Simulation summary

* Au3ZnAl2 [P4/mmm]: HISS lowest optical phonon frequency at Γ (imaginary shown as negative) 33.03 1/cm
* Mg2HfZrRh4 [P4/mmm]: PET-MAD-S 1.6 (machine-learned potential) lowest optical phonon frequency at Γ (imaginary shown as negative) 122.0 1/cm
* ordered Bi2Se0.5Te2.5 [R-3m]: rVV10 lowest optical phonon frequency at Γ (imaginary shown as negative) 17.55 1/cm
* Ta4W [R-3m], -4.5% axial strain in the [11-20] direction: MACE-MPA-0 (machine-learned potential) lowest optical phonon frequency at Γ (imaginary shown as negative) 115.3 1/cm
* Mg2YAs2 [P-3m1]: SOGGA lowest optical phonon frequency at Γ (imaginary shown as negative) 128.2 1/cm
* RhCu2Mg3 [P4/mmm]: PBEsol lowest optical phonon frequency at Γ (imaginary shown as negative) 105.1 1/cm
* TiNbWAl [P4mm], pressurized to 7.5 GPa: PET-MAD-S 1.6 (machine-learned potential) lowest optical phonon frequency at Γ (imaginary shown as negative) 157.1 1/cm
* Ca6SnSe2S6 [Fm-3m]: PET-OMat-S (machine-learned potential) lowest optical phonon frequency at Γ (imaginary shown as negative) 86.80 1/cm
* MgGa2Se4 [I-4]: PET-MAD-S 1.6 (machine-learned potential) lowest optical phonon frequency at Γ (imaginary shown as negative) 82.65 1/cm, average κL at 300 K 7.516 W/(m·K), lattice thermal conductivity perpendicular to the c axis at 300 K 6.579 W/(m·K), c-axis phonon thermal conductivity κph at T = 300 K 9.391 W/(m·K), mean phonon thermal conductivity κph at 300 K, excluding phonon-isotope scattering 7.760 W/(m·K)
* TiIrRhPb [I-4m2]: PBEsol lowest optical phonon frequency at Γ (imaginary shown as negative) 113.2 1/cm
* TaVMn4Ga2 [I4/mmm]: MACE-MPA-0 (machine-learned potential) lowest optical phonon frequency at Γ (imaginary shown as negative) 119.5 1/cm
* EuSc2O4I [P4/mmm]: r²SCAN lowest optical phonon frequency at Γ (imaginary shown as negative) -45.25 1/cm
* HfTiO [P3m1]: HSE06 lowest optical phonon frequency at Γ (imaginary shown as negative) 146.3 1/cm
* BaLa2Ga3 [P4/mmm]: HSE06 lowest optical phonon frequency at Γ (imaginary shown as negative) 50.88 1/cm
* TiPtRu2 [P4/mmm]: PBEsol lowest optical phonon frequency at Γ (imaginary shown as negative) 130.7 1/cm, ρph(300 K) in the ab plane 17.47 uOhm cm, phonon-limited resistivity along the c axis at 300 K 19.31 uOhm cm, EPC constant λ 0.699, electron mean free path at 300 K 4.101 nm
* Cu8Ga [I4/mmm], in the Pd8Ga lattice: r²SCAN lowest optical phonon frequency at Γ (imaginary shown as negative) 74.60 1/cm